Calculated properties

| formula | symmetry | system | functional | result |
|---|---|---|---|---|
| TaNbRu5Co | P4/mmm | Fe substituting for Co, 1 in 4 | PBEsol | density of states within about 0.4 eV of the Fermi level 1.108 states/eV per atom; spin polarisation near the Fermi level -0.96 %; largest spin moment on one atom 1.796 μB |
| Y2Ga2Se | R-3m | I-on-Se substitution, 1 in 7 | PBEsol | density of states within about 0.4 eV of the Fermi level 0.255 states/eV per atom |